{"compound": "TaAgZnIn intermetallic", "space_group": "P4mm", "system": "in the ZrAgZnIn lattice", "method": "r2SCAN", "average nearest-neighbor distance [angstrom]": 2.847, "mean bond length between the Ta site and its 13 nearest neighbours [angstrom]": 3.041}
{"compound": "AuZn5", "space_group": "P-62m", "system": "at 5 GPa", "method": "TM", "D(E) averaged from about 0.2 eV below to about 0.2 eV above EF [states/eV per atom]": 0.154}
{"compound": "BaHBr2", "space_group": "P2/m", "method": "PBEsol", "compression modulus [GPa]": 28}
{"compound": "barium calcium lanthanum oxide BaCaLa2O5", "space_group": "Immm", "method": "PBEsol", "lowest zone-center optical phonon frequency (negative if imaginary) [cm-1]": -160.8, "average electronic part of the relative permittivity": 4.601, "static refractive index n(0) averaged over directions": 2.145}